DFT results

Compound, Case, Method, Remark, Result
gaseous Nb(OH)3, name: trihydroxoniobium, r2SCAN-D4//ωB97X-D3(BJ), not checked against measurements, anion vertical electron detachment energy (VEDE) 0.59 eV
gaseous C4H2, name: butadiyne, r2SCAN-D4//ωB97X-D3(BJ), not checked against measurements; the ion is at best metastable, anion vertical electron detachment energy (VEDE) 0.93 eV
gaseous C2H5Cl, name: chloroethane, ωB97M-V//ωB97X-D3(BJ), "not checked against measurements; spin-contaminated; not a one-electron transition, so may not be a spectrum's first strong band", vertical detachment energy of the anion (weakly bound fragments) 3.65 eV
gaseous tBuSH, name: tert-butanethiol, ωB97M-V//ωB97X-D3(BJ), not checked against measurements; spin-contaminated; the ion is at best metastable, vertical detachment energy of the anion (weakly bound fragments) 2.55 eV
gaseous FeF, name: iron monofluoride, PBE0-D3(BJ)//ωB97X-D3(BJ), not checked against measurements, anion vertical electron detachment energy (VEDE) 1.35 eV
gaseous C2F4, name: tetrafluoroethylene, PBE0-D3(BJ)//ωB97X-D3(BJ), not checked against measurements; the ion is at best metastable, anion vertical electron detachment energy (VEDE) 1.83 eV
gaseous Ru(CO)(CNMe), name: carbonyl(methyl isocyanide)ruthenium, r2SCAN-D4//ωB97X-D3(BJ), not checked against measurements; lacks the spin-orbit correction, anion vertical electron detachment energy (VEDE) 1.65 eV
gaseous Pd(OAc)2, name: bis(acetato)palladium, ωB97M-V//ωB97X-D3(BJ), not checked against measurements; spin-contaminated, anion vertical electron detachment energy (VEDE) 3.40 eV
gaseous VI4, name: vanadium tetraiodide, B2GP-PLYP-D3(BJ)//ωB97X-D3(BJ), "not checked against measurements; spin-contaminated; probably a little low, as the bonds to iodine come out too short", anion vertical electron detachment energy (VEDE) 3.82 eV
gaseous RhCp(NMe3), name: (cyclopentadienyl)(trimethylamine)rhodium, r2SCAN-D4//ωB97X-D3(BJ), not checked against measurements; a ground state's spin is unsure; the ion is at best metastable, anion vertical electron detachment energy (VEDE) 0.57 eV
gaseous WCp, name: (cyclopentadienyl)tungsten, CCSD(T)//ωB97X-D3(BJ), not checked against measurements; a ground state's spin is unsure, anion vertical electron detachment energy (VEDE) 0.99 eV
gaseous FeI(CO)3, name: tricarbonyliodoiron, B2GP-PLYP-D3(BJ)//ωB97X-D3(BJ), "not checked against measurements; a ground state's spin is unsure; spin-contaminated; probably a little low, as the bonds to iodine come out too short", anion vertical electron detachment energy (VEDE) 2.66 eV
gaseous Hacnac, name: 4-methylamino-3-penten-2-one, CCSD(T)//ωB97X-D3(BJ), not checked against measurements; more diffuse functions might bind the anion more; the ion is at best metastable, anion vertical electron detachment energy (VEDE) 0.03 eV
gaseous SiF3(Me-amd), "name: (N,N'-dimethylacetamidinato)trifluorosilane", ωB97M-V//ωB97X-D3(BJ), not checked against measurements; the ion is at best metastable, anion vertical electron detachment energy (VEDE) 1.33 eV
gaseous LaCp2, name: bis(cyclopentadienyl)lanthanum, ωB97M-V//ωB97X-D3(BJ), "not checked against measurements; a ground state's spin is unsure; spin-contaminated; not a one-electron transition, so may not be a spectrum's first strong band", anion vertical electron detachment energy (VEDE) 0.36 eV
gaseous Si(tBu)F3, name: (tert-butyl)trifluorosilane, B2GP-PLYP-D3(BJ)//ωB97X-D3(BJ), not checked against measurements; the ion is at best metastable, anion vertical electron detachment energy (VEDE) 1.56 eV
gaseous Ni(NH3), name: amminenickel, B2GP-PLYP-D3(BJ)//ωB97X-D3(BJ), not checked against measurements, vertical detachment energy of the anion (weakly bound fragments) 1.47 eV
gaseous ClCN, name: cyanogen chloride, B2GP-PLYP-D3(BJ)//ωB97X-D3(BJ), not checked against measurements, anion vertical electron detachment energy (VEDE) 3.87 eV
gaseous n-C3F7OCF=CF2, name: perfluoro(propyl vinyl ether), r2SCAN-D4//ωB97X-D3(BJ), not checked against measurements, anion vertical electron detachment energy (VEDE) 2.22 eV
gaseous Co(acac), name: (acetylacetonato)cobalt, PBE0-D3(BJ)//ωB97X-D3(BJ), "not checked against measurements; an electronic state is unsure; not a one-electron transition, so may not be a spectrum's first strong band", anion vertical electron detachment energy (VEDE) 0.72 eV
gaseous Co(SiH3)(CO)2, name: dicarbonyl(silyl)cobalt, CCSD(T)//ωB97X-D3(BJ), not checked against measurements; spin-contaminated, anion vertical electron detachment energy (VEDE) 2.69 eV
gaseous PtOCl, name: chlorooxoplatinum, CCSD(T)//ωB97X-D3(BJ), not checked against measurements, anion vertical electron detachment energy (VEDE) 3.90 eV
gaseous CHF2CF2CHF2, "name: 1,1,2,2,3,3-hexafluoropropane", ωB97M-V//ωB97X-D3(BJ), not checked against measurements; spin-contaminated; the ion is at best metastable, vertical detachment energy of the anion (weakly bound fragments) 4.90 eV
gaseous ZrMeF, name: fluoro(methyl)zirconium, B2GP-PLYP-D3(BJ)//ωB97X-D3(BJ), not checked against measurements; spin-contaminated, anion vertical electron detachment energy (VEDE) 0.81 eV
gaseous RhHCl2, name: dichlorohydridorhodium, r2SCAN-D4//ωB97X-D3(BJ), not checked against measurements, anion vertical electron detachment energy (VEDE) 3.36 eV
gaseous CoHF2, name: difluorohydridocobalt, r2SCAN-D4//ωB97X-D3(BJ), "not checked against measurements; not a one-electron transition, so may not be a spectrum's first strong band", anion vertical electron detachment energy (VEDE) 3.40 eV
gaseous ZrF2(OH)2, name: difluorodihydroxozirconium, B2GP-PLYP-D3(BJ)//ωB97X-D3(BJ), not checked against measurements; the ion is at best metastable, anion vertical electron detachment energy (VEDE) 1.16 eV
gaseous Mo(MeCp)(NO), name: (methylcyclopentadienyl)(nitrosyl)molybdenum, PBE0-D3(BJ)//ωB97X-D3(BJ), not checked against measurements, anion vertical electron detachment energy (VEDE) 1.49 eV
gaseous HfEt(NMe2), name: (dimethylamido)(ethyl)hafnium, ωB97M-V//ωB97X-D3(BJ), not checked against measurements; more diffuse functions might bind the anion more, anion vertical electron detachment energy (VEDE) 0.17 eV
gaseous InMe3(NH3), name: amminetrimethylindium, ωB97M-V//ωB97X-D3(BJ), not checked against measurements; the ion is at best metastable, vertical detachment energy of the anion (weakly bound fragments) 1.14 eV
gaseous ZrCl(OMe)3, name: chlorotrimethoxozirconium, r2SCAN-D4//ωB97X-D3(BJ), not checked against measurements; the ion is at best metastable, anion vertical electron detachment energy (VEDE) 1.42 eV
gaseous MoH2Cl4, name: tetrachlorodihydridomolybdenum, r2SCAN-D4//ωB97X-D3(BJ), not checked against measurements, anion vertical detachment energy (after anion rearrangement) 2.86 eV